Crystal & Symmetry & Case & Theory & Result & experiment \\
\hline
zirconium silicon telluride & P4/nmm, no. 129 & - & r2SCAN+rVV10 & density 6.12 g/cm³; energy above competing phases -46 meV/atom; cohesive energy 5.35 eV/atom; states at Fermi level 0.21 per eV per atom & density 6.309 g/cm³ (tetragonal, X-ray density from lattice parameters) \\
PrRhS$_{3}$ & Pnma, no. 62 & - & r2SCAN & density 5.72 g/cm³; energy above competing phases 99 meV/atom & - \\
AuRuV$_{2}$ & P4/nmm, no. 129 & - & r2SCAN & density 11.35 g/cm³; energy above competing phases 71 meV/atom; cohesive energy 4.98 eV/atom; states at Fermi level 0.56 per eV per atom & - \\
AgLiS$_{3}$Si & C222$_{1}$, no. 20 & - & r2SCAN+rVV10 & density 3.28 g/cm³; energy above competing phases 10 meV/atom; cohesive energy 3.96 eV/atom & - \\
Ba$_{2}$K$_{6}$SrTe$_{6}$ & R$\bar{3}$, no. 148 & - & r2SCAN+rVV10 & density 3.59 g/cm³; energy above competing phases 61 meV/atom; cohesive energy 3.29 eV/atom & - \\
BFe$_{4}$Sc & P6/mmm, no. 191 & - & r2SCAN & density 6.26 g/cm³; energy above competing phases 87 meV/atom; cohesive energy 4.99 eV/atom; states at Fermi level 0.38 per eV per atom & - \\
Co$_{2}$O$_{6}$Te & P4$_{2}$/mnm, no. 136 & - & r2SCAN & density 6.60 g/cm³; cohesive energy 4.39 eV/atom & - \\
Al$_{8}$In$_{8}$S$_{9}$Se$_{7}$ & P$\bar{1}$, no. 2 & - & r2SCAN & density 3.77 g/cm³; energy above competing phases 59 meV/atom; cohesive energy 3.76 eV/atom & - \\
Ir$_{16}$O$_{48}$SbY$_{7}$ & P$\bar{3}$1m, no. 162 & - & r2SCAN & density 8.61 g/cm³; energy above competing phases 110 meV/atom; cohesive energy 5.48 eV/atom & - \\
Ga2OSe2 & R-3m & - & rev-vdW-DF2 & density 4.56 g/cm³; energy above competing phases 116 meV/atom & - \\
AlCNSi & P3m1, no. 156 & - & r2SCAN+rVV10 & density 3.25 g/cm³; energy above competing phases 39 meV/atom; cohesive energy 6.23 eV/atom & - \\
MnAs2O6 & P-31m & - & r2SCAN+U & density 5.29 g/cm³; energy above competing phases -57 meV/atom & - \\
Cs3As & P63cm & - & r2SCAN+rVV10 & density 4.33 g/cm³; energy above competing phases -63 meV/atom; cohesive energy 1.81 eV/atom & - \\
Ca3V12O29(BO3) & P1 & - & HSE06 & density 3.17 g/cm³ & - \\
BBe$_{2}$LiO$_{4}$ & Pnma, no. 62 & - & r2SCAN & density 2.94 g/cm³; energy above competing phases 16 meV/atom; cohesive energy 6.10 eV/atom & - \\
Zn3W3O8 & R3m & - & r2SCAN & density 9.36 g/cm³; energy above competing phases 76 meV/atom; cohesive energy 5.42 eV/atom & - \\
CaMnO$_{7}$Sb & P$\bar{3}$, no. 147 & - & r2SCAN+U+rVV10 & density 3.76 g/cm³; energy above competing phases 204 meV/atom & - \\
IrNi$_{2}$Ta & I4/mmm, no. 139 & - & r2SCAN & density 15.60 g/cm³; energy above competing phases 80 meV/atom; cohesive energy 6.48 eV/atom; states at Fermi level 0.58 per eV per atom & - \\
AgCd$_{3}$InSe$_{4}$Te & Cm, no. 8 & - & r2SCAN+rVV10 & density 5.68 g/cm³; energy above competing phases 42 meV/atom; cohesive energy 2.88 eV/atom & - \\
Ba$_{7}$Nb$_{16}$NiO$_{48}$ & P1, no. 1 & - & r2SCANh & density 5.47 g/cm³ & - \\
Co$_{2}$Ga$_{4}$Ni$_{5}$Sb$_{4}$ & R$\bar{3}$m, no. 166 & - & r2SCAN & density 8.63 g/cm³; energy above competing phases 45 meV/atom; states at Fermi level 0.42 per eV per atom & - \\
Co$_{2}$Mo$_{3}$Si$_{3}$ & P6$_{3}$/mcm, no. 193 & - & r2SCAN & density 7.98 g/cm³; energy above competing phases 66 meV/atom; cohesive energy 5.40 eV/atom; states at Fermi level 0.60 per eV per atom & - \\
C$_{3}$Hf$_{6}$Pt$_{8}$ & P$\bar{3}$, no. 147 & no spin & r2SCAN & density 16.84 g/cm³; cohesive energy 7.11 eV/atom; states at Fermi level 0.494 per eV per atom & - \\
LiRu$_{4}$Ta$_{3}$ & I4/mmm, no. 139 & - & r2SCAN & density 13.27 g/cm³; energy above competing phases -72 meV/atom; cohesive energy 6.79 eV/atom; states at Fermi level 0.22 per eV per atom & - \\
O$_{7}$P$_{2}$V & Fdd2, no. 43 & - & r2SCAN & density 2.91 g/cm³; energy above competing phases 25 meV/atom; cohesive energy 5.54 eV/atom & - \\
Be$_{3}$LiMg$_{6}$S$_{14}$ScZn$_{3}$ & Pm, no. 6 & - & r2SCAN & density 2.95 g/cm³; energy above competing phases 50 meV/atom; cohesive energy 4.04 eV/atom & - \\
MnFe2Ni & P4/mmm & - & r2SCAN & density 7.62 g/cm³; energy above competing phases 154 meV/atom; cohesive energy 4.30 eV/atom; states at Fermi level 0.62 per eV per atom & - \\
AlLaNi & P$\bar{6}$2m, no. 189 & - & r2SCAN & density 6.20 g/cm³; energy above competing phases 39 meV/atom; cohesive energy 4.55 eV/atom; states at Fermi level 0.78 per eV per atom & - \\
MgNiO$_{2}$ & Pm, no. 6 & - & r2SCAN+U & density 4.05 g/cm³; energy above competing phases 263 meV/atom & - \\
AlCd$_{2}$CuTe$_{4}$ & I$\bar{4}$2m, no. 121 & - & r2SCAN & density 5.51 g/cm³; energy above competing phases 15 meV/atom; cohesive energy 2.82 eV/atom & - \\
Lu16Zr15PO55N & Pm & - & r2SCAN & density 6.19 g/cm³; energy above competing phases 137 meV/atom; cohesive energy 7.23 eV/atom & - \\
Mg2Ti3O8 & P63mc & - & r2SCAN & density 3.77 g/cm³; energy above competing phases 48 meV/atom; cohesive energy 6.30 eV/atom & - \\